DFT results

Within HSE06, LaScRhSi₂(100) (space group I4̄m2) (6.2 Å thin film) is found to have a density of states within about 0.2 eV of the Fermi level of 0.402 states/eV per atom. A Se-for-Te substitution in Zr₃Te₂ (space group I4/mmm) (sublattice concentration 1/10) was studied in BEEF-vdW, where its substitution energy equals -0.75 eV. Within vdW-DF-C09, Ba2MgSi2O7 (space group P-421m) (remark: doubtful: it includes the strain energy of another functional's geometry) is found to have a formation energy of -3.16 eV/atom. Within PBEsol, Sr₂IrZn (space group R3m) is found to have a volume of 31.4 Å³/atom.